Calculated properties

tetragonal ZrCo2Al5 in I4/mmm was studied in r2SCAN meta-GGA, where its bulk modulus equals 132 GPa.
Within GGA-PBE, ZrBH in R-3m is found to have a shear modulus of 119 GPa and a Young's modulus of 293 GPa.
orthorhombic Mo3NiB3 in Cmcm was studied in r2SCAN meta-GGA, where its magnetic moment equals 0.00 μB per atom.
monoclinic RbCr5Te8 in C2/m was studied in r2SCAN meta-GGA, where its density equals 5.82 g/cm³, its cohesive energy equals 3.18 eV/atom and its states at Fermi level equals 0.201 per eV per atom.